Computed values

## NbCrGaC (P63mc)
GGA-PBEsol results
N(E) within ~0.2 eV of E_F: 0.648 states/eV per atom
G_Hill: 106.4 GPa
polycrystalline Young's modulus (Hill): 268.9 GPa
C11: 307.6 GPa
C12: 97.54 GPa
C13: 151.9 GPa

## ZrPdAg (P63/mmc)
GGA-PBEsol results
N(E) within ~0.2 eV of E_F: 0.672 states/eV per atom

## NiF3, film with its surfaces parallel to the (11-20) planes, ≈10 Å thick, F → Br substitution at the outermost F sites
r²SCAN results
N(E) within ~0.2 eV of E_F: 0.234 states/eV per atom
spin polarisation near the Fermi level: -25.19 %
maximum atom-resolved spin moment: 1.709 μ_B

## Ta2NbCN2(11-20) surface (P3m1), thickness t = 4.4 Å
HSE results
N(E) within ~0.2 eV of E_F: 0.613 states/eV per atom

## ZrInSn(001) surface (Cmcm), thickness t = 6.2 Å
r²SCAN results
N(E) within ~0.2 eV of E_F: 0.670 states/eV per atom

## Sc2Fe3Al (P63/mmc), (10-10) surface, 12.9 Å film
GGA-PBEsol results
N(E) within ~0.2 eV of E_F: 0.960 states/eV per atom
spin polarisation near the Fermi level: -17.25 %
maximum atom-resolved spin moment: 2.206 μ_B

## Mg4TiPt5(110) surface (P4/mmm), thickness t = 4.1 Å
r2SCAN+SOC results
N(E) within ~0.2 eV of E_F: 0.508 states/eV per atom

## V4MoPt5(110) surface (P4/mmm), thickness t = 7.6 Å
GGA-PBEsol results
N(E) within ~0.2 eV of E_F: 1.178 states/eV per atom